Computed values

sapphire (alumina), aluminum-site arsenic, charge -1, spin 1/2, about C3 symmetry, nucleus: Al with 6 O at 1.85 to 1.99 Å, 4.63 Å from the atom with the most spin, mean of 3 alike; r²SCAN on HSE06 geometries (remark: the isotropic part lacks core polarization); ²⁷Al Fermi contact coupling A_iso 3.40 MHz; axial hyperfine coupling constant b of ²⁷Al with A∥ = a + 2b 0.42 MHz